First-principles data

Calculations on an O-site vacancy in monoclinic HfO<sub>2</sub> (4-fold Hf-coordinated O site, mean distance 2.20 Å, total magnetic moment 0 μB for q = 0 and 1 μB for q = -1) with hybrid DFT (HSE06) (remark: from an extrapolated curve; such values missed their lab check) yield a relaxation energy (charge -1, from the geometry of charge 0) of 0.71 eV and a Huang Rhys factor (charge -1, from the geometry of charge 0) of 19.